First-principles data

| Formula | Space group | System | Theory | Elastic strain energy [meV atom⁻¹] | Tension-positive uniaxial stress [GPa] |
|---|---|---|---|---|---|
| rhombohedral Sb | R-3m | +1.2% uniaxial strain along [0001] | DFT (PBEsol) | 0.537 | 0.549 |